Q: What does transition-state theory on RPBE with r2SCAN+rVV10's prefactor give for a single Ru adatom on Ir-substituted Cu(100) (Ir in 1/4 of the top layer) (remark: not checked against measurements; the adatom is metastable, as it's lower once it enters or rearranges the surface; the added element's arrangement is assumed; the prefactor is assumed, and may be tenfold off)?
A: The rate per path of exchange with a surface atom (25 °C) is 2e+06 s⁻¹, the rate per path of exchange with a surface atom (100 °C) is 3.7e+07 s⁻¹, the rate per path of exchange with a surface atom (250 °C) is 1e+09 s⁻¹ and the rate per path of exchange with a surface atom (400 °C) is 6.5e+09 s⁻¹.